When a 2D sheet of SnKFI2 [P21/m] (layer count 1) is calculated with HISS, the mean electron mass is 0.36 electron masses.

When Hf4P3O [Cmmm] is calculated with r2SCAN meta-GGA, the density of states within about 0.4 eV of the Fermi level is 0.482 states/eV per atom.

When Bi2CaS4 [R-3m] is calculated with r2SCAN meta-GGA, the hole mass (harmonic mean over directions) is 1.837 m_e.

When Ba2LaFeO6 [Fm-3m] is calculated with r2SCAN meta-GGA (remark: not the ground state), the energy of formation is -2.69 eV per atom.

When the (10-10) facet of YSeF (yttrium fluoroselenide) [P63/mmc] (7.0 Å thick) is calculated with r²SCAN+D3(BJ), the calculated smallest direct gap is 2.888 eV.

When AlGa4Rh [I4/mcm] is calculated with r2SCAN meta-GGA, the lattice constant a is 6.400 Å and the lattice constant c is 9.633 Å.

We ran r2SCAN meta-GGA on Co2BaN2 [I4/mcm] and found that its volume is 16.4 Å³ per atom.

When BaIn2O4 [P21/m] is calculated with TASK, the onset of strong absorption (10 per μm) is 4.826 eV, the reflectance at 589 nm is 8.779 %, the refractive index at 589 nm is 1.842, the extinction coefficient at 589 nm is 0.000, the refractive index at 193 nm is 2.118 and the extinction coefficient at 193 nm is 0.441.